DFT results

Within DFT-LDA, a neutral Sn vacancy in Hf2ZrSn2Se10 (P-1) (30-atom cell) is found to have a mean density of states in a window of roughly ±0.4 eV centred on EF of 0.433 states/eV per atom.
A neutral O interstitial in MoAl2 (Cmcm) (36-atom cell) was studied in DFT (PBEsol), where its mean density of states in a window of roughly ±0.4 eV centred on EF equals 0.336 states/eV per atom.
Within r2SCAN+SOC, Sr3Mg2Au4Ga2 (P-3m1) is found to have a mean density of states in a window of roughly ±0.4 eV centred on EF of 0.487 states/eV per atom.
A substitutional Hf impurity at the Sc site in ScGe2 (scandium digermanide) (C2/c, No. 15) (1 in 10) was studied in DFT (PBEsol), where its mean density of states in a window of roughly ±0.4 eV centred on EF equals 0.372 states/eV per atom.